{"formula": "KLaTi2O6", "sg": "Amm2", "case": "+3.6% shear, axes [001] and [100]", "xc": "DFT-PBE", "calculated electronic band gap [eV]": 2.13}
{"formula": "InF3 (indium(III) fluoride)", "sg": "Pnma", "xc": "DFT-PBEsol", "CBM effective mass [m₀]": 0.36}